* Ba1 H1 Sb1 [P1], -1.5% biaxial strain in the (010) plane: GGA-PBEsol (remark: doubtful) energy relative to the unstrained cell 2.280 meV/atom
* C₁₄H₁₄N₄O₄ [P1̄], +4.5% biaxial strain in the (100) plane, other dimensions held: rVV10 energy relative to the unstrained cell 4.006 meV/atom, mean in-plane stress, positive in tension 1.297 GPa
* alpha-niobium dioxide [I4₁/a], +1.2% shear strain between [001] and [110]: GGA-PBEsol energy relative to the unstrained cell 0.462 meV/atom, shear stress 1.012 GPa
* Ba1 Ni1 O2 [Cmcm], +2.4% biaxial strain in the (100) plane, other dimensions held: r²SCAN (remark: doubtful: two programs disagree under PBEsol) energy relative to the unstrained cell 10.47 meV/atom
* ordered Cu₂Zn₀.₅Cd₀.₅SnS₄ [C2], -2% biaxial strain in the (001) plane: GGA-PBEsol energy relative to the unstrained cell 6.583 meV/atom, mean in-plane stress, positive in tension -2.532 GPa
* Pd1 Sb3 Sc2 [P4̄m2], -1.5% biaxial strain in the (001) plane: SevenNet-l3i5 (machine-learned potential) (remark: doubtful: it relaxed to a cell whose proportions differ from the given one's by over 8%) energy relative to the unstrained cell 4.639 meV/atom, mean in-plane stress, positive in tension -2.192 GPa
* Mg1 Pb4 S5 [R3̄m], -0.5% uniaxial strain along [11-20]: GGA-PBEsol energy relative to the unstrained cell 0.132 meV/atom, uniaxial stress, positive in tension -0.320 GPa
* open-framework silicon (Si24), +1.6% uniaxial strain along [001], other dimensions held: modified Tersoff (force field) energy relative to the unstrained cell 2.619 meV/atom, uniaxial stress, positive in tension 2.380 GPa
* CaLaIr4As4 [P4/mmm], +4.5% biaxial strain in the (001) plane: r²SCAN energy relative to the unstrained cell 49.43 meV/atom, mean in-plane stress, positive in tension 8.296 GPa
* Al4 Ga1 N2 P3 [R3m], +1.6% biaxial strain in the (10-10) plane: BEEF-vdW energy relative to the unstrained cell 5.101 meV/atom, mean in-plane stress, positive in tension 3.063 GPa
* ordered Cd₀.₂₅Hg₀.₇₅S₀.₂₅Te₀.₇₅ [Amm2], +2% biaxial strain in the (001) plane, other dimensions held: GGA-PBEsol energy relative to the unstrained cell 6.944 meV/atom, mean in-plane stress, positive in tension 1.718 GPa
* ordered Cs₁.₅Rb₁.₅Bi [P3m1], +1.6% biaxial strain in the (0001) plane, other dimensions held: PET-OMAD-S (machine-learned potential) energy relative to the unstrained cell 1.971 meV/atom, mean in-plane stress, positive in tension 0.355 GPa